Calculated properties

Compound & Symmetry & System & Theory & Remark & Result \\
\hline
InGaSb2 & P1 & neutral Sb vacancy (next to 2 Ga and 2 In), 36-atom cell, from the pure elements & SevenNet-0 (machine-learned potential) & - & E$_{form}$ 1.52 eV \\
WCrSi$_{4}$ (tungsten chromium silicide) & C2/m, No. 12 & (100) facet, slab thickness = 3.8 Å & rev-vdW-DF2 & doubtful: it includes the strain energy of another functional's geometry & surface energy σ 2.54 J/m2 \\
cobalt tetraboride & Pnnm, No. 58 & (010) facet, slab thickness = 5.3 Å & PBEsol & - & nearest-neighbor distance averaged over all atoms 1.742 Å; separation of the film's two opposite outermost atomic planes 4.632 Å; separation of the closest pair of atoms 1.643 Å \\
NbSnS$_{4}$ (niobium tin sulfide) & - & Al$_{Sn}$ defect in a sheet, x_Al = 25% & LDA & doubtful & average DOS within approximately ±0.4 eV of the Fermi level 0.291 states/eV per atom \\